In3Al2P4As (Imm2), (010) surface, 6.1 Å film by DFT (PBEsol) → VBM depth below vacuum 5.1 eV
Mg5Au3 (P63/mcm) by LAK (remark: doubtful) → electronic density of states near the Fermi level (within about 0.4 eV) 0.307 states/eV per atom
C3Ta2Ti2 (C2/m) by PET-OMAD-S (machine-learned potential) → ΔHf -0.9 eV atom⁻¹
Al3Ca2Cu7 (P2/m), Si substituting for Al (next to 2 Al and 6 Cu), substituted fraction x = 1/6 by HSE06 hybrid DFT (remark: doubtful: it includes the strain energy of another functional's geometry) → substitution energy 0.0 eV
RhNiCuZn (F-43m), (110) surface, 4.1 Å film by vdW-DF-cx (remark: doubtful: it includes the strain energy of another functional's geometry) → surface formation energy 2.2 J m⁻²
Ag2AuSn (I-4m2), Pt substituting for Ag (site 1 of 2), substituted fraction x = 1/16 by r2SCAN+SOC → electronic density of states near the Fermi level (within about 0.4 eV) 0.227 states/eV per atom
ordered Sn0.8Ge0.2Te (R-3m), (11-20) surface plane, film thickness 4.4 Å by HSE06 hybrid DFT → E_vac − E_CBM 3.6 eV
HfTi5AlC3 (R3m), neutral Ti interstitial, 40-atom cell by DFT (PBEsol) → electronic density of states near the Fermi level (within about 0.4 eV) 0.565 states/eV per atom
La6RuSn2 (P-62m), (10-10) surface plane, film thickness 7.3 Å by r2SCAN meta-GGA → work function Φ 2.7 eV
In2Pt3 (P63/mmc), Lu substituting for In (site 1 of 3), substituted fraction x = 1/16 by MVS → electronic density of states near the Fermi level (within about 0.4 eV) 0.203 states/eV per atom
ordered Sn0.1Ge0.1Si0.8 (Cm) by GW (G0W0@r2SCAN) → calculated VBM–CBM gap 0.8 eV
AlO3Sn (P-31m), (10-10) surface plane, film thickness 8.6 Å by mBEEF → E_vac − E_CBM 5.0 eV